Calculated properties

crystal  method  Ti-N distance (new bond in the first product) [Å]  Ti-N Mayer bond order (new bond in the first product)  Hirshfeld charge on the Ti in the first product [e]  H-Cl distance (new bond in the second product) [Å]  H-Cl Mayer bond order (new bond in the second product)
the gas-phase protolysis Ti(NH2)3Cl + NH3 → Ti(NH2)4 + HCl  ωB97X-D3(BJ)  1.89  1.06  0.58  1.28  0.99